Calculated properties

trigonal N<sub>3</sub>NbZr<sub>2</sub> (P-3m1, #164), (10-10) face, slab thickness = 11.0 Å by SevenNet-0 (machine-learned potential) → γ<sub>surf</sub> 1.85 J m⁻²
rhombohedral CdS<sub>5</sub>Zn<sub>4</sub> (R3m, #160), (11-20) face, slab thickness = 7.7 Å by PBE (remark: doubtful: it includes the strain energy of another functional's geometry) → γ<sub>surf</sub> 0.43 J m⁻²
rock-salt MgS (Fm-3m, #225), (001) face, slab thickness = 12.9 Å by SCAN → γ<sub>surf</sub> 0.51 J m⁻²
β-O<sub>7</sub>Si<sub>2</sub>Y<sub>2</sub> (C2/m, #12), (110) face, slab thickness = 5.4 Å by SevenNet-0+D3(BJ) (machine-learned potential) → γ<sub>surf</sub> 1.30 J m⁻²
Al (Fm-3m), (001) surface, 6.1 Å film by r²SCAN → γ<sub>surf</sub> 1.11 J m⁻²; vs experimental value: Al (Fm-3m): mean surface energy = 0.98 J/m² (crystal-vapor)
SrAu2 (P6/mmm), (11-20) surface, 12.0 Å film by WC (remark: doubtful: it includes the strain energy of another functional's geometry) → γ<sub>surf</sub> 1.03 J m⁻²
orthorhombic HfN<sub>3</sub>Zr<sub>2</sub> (Immm, #71), (001) face, slab thickness = 9.7 Å by SevenNet-l3i5 (machine-learned potential) → γ<sub>surf</sub> 2.14 J m⁻²
orthorhombic Cd<sub>4</sub>Te<sub>5</sub>Zn (Imm2, #44), (100) face, slab thickness = 9.2 Å by PET-OMat-S (machine-learned potential) → γ<sub>surf</sub> 0.19 J m⁻²
InGaZnO4 (R3m), (11-20) surface, 4.9 Å film by LDA (remark: doubtful: the cells may differ in a second way, such as a distortion that only some of them made, so their differences needn't come from the stated change) → γ<sub>surf</sub> 1.43 J m⁻²
trigonal Al<sub>2</sub>PSb (P3m1, #156), (11-20) face, slab thickness = 6.1 Å by PBEsol → γ<sub>surf</sub> 0.64 J m⁻²
scheelite LuO<sub>4</sub>V, (001) face, slab thickness = 11.0 Å by PBEsol → γ<sub>surf</sub> 0.77 J m⁻²
wolframite-type O<sub>4</sub>ScTa, (001) face, slab thickness = 10.2 Å by MACE-MPA-0+D3(BJ) (machine-learned potential) → γ<sub>surf</sub> 1.59 J m⁻²
monoclinic AlGaN<sub>4</sub>Y<sub>2</sub> (Cm, #8), (010) face, slab thickness = 3.5 Å by r²SCAN (remark: doubtful: it includes the strain energy of another functional's geometry) → γ<sub>surf</sub> 0.96 J m⁻²
alpha-quartz GeO<sub>2</sub>, (0001) face, slab thickness = 9.5 Å by PBE (remark: doubtful: it includes the strain energy of another functional's geometry) → γ<sub>surf</sub> 0.68 J m⁻²
AuCuSn2 (Pnnm), (001) surface, 8.8 Å film by optB88-vdW (remark: doubtful: it includes the strain energy of another functional's geometry) → γ<sub>surf</sub> 0.83 J m⁻²
rhombohedral Li<sub>4</sub>SSe (R-3m, #166), (11-20) face, slab thickness = 6.2 Å by LDA (remark: doubtful: it includes the strain energy of another functional's geometry) → γ<sub>surf</sub> 0.58 J m⁻²
rutile O<sub>2</sub>V (P4<sub>2</sub>/mnm, #136), (100) face, slab thickness = 11.3 Å by PBE (remark: doubtful: it includes the strain energy of another functional's geometry) → γ<sub>surf</sub> 0.60 J m⁻²
B27-BTi, (010) face, slab thickness = 6.1 Å by PBEsol → γ<sub>surf</sub> 3.49 J m⁻²
AlAs, (110) face, slab thickness = 22.3 Å by PET-MAD-S 1.6 (machine-learned potential) → γ<sub>surf</sub> 0.83 J m⁻²
rock-salt ITl, (110) face, slab thickness = 10.1 Å by PBE → γ<sub>surf</sub> 0.10 J m⁻²
monoclinic CdMg<sub>5</sub>O<sub>6</sub> (C2/m, #12), (100) face, slab thickness = 9.2 Å by PBE → γ<sub>surf</sub> 2.16 J m⁻²
cuprite (Cu<sub>2</sub>O), (111) face, slab thickness = 7.3 Å by PBE+U (remark: doubtful: it includes the strain energy of another functional's geometry) → γ<sub>surf</sub> 0.70 J m⁻²
orthorhombic GeO<sub>4</sub>Sn (Pmn2<sub>1</sub>, #31), (100) face, slab thickness = 7.7 Å by PBEsol+D3(BJ) (remark: doubtful: it includes the strain energy of another functional's geometry) → γ<sub>surf</sub> 2.21 J m⁻²
tetragonal N<sub>2</sub>TiZr (P4/mmm, #123), (110) face, slab thickness = 4.5 Å by PET-OMat-S (machine-learned potential) → γ<sub>surf</sub> 1.13 J m⁻²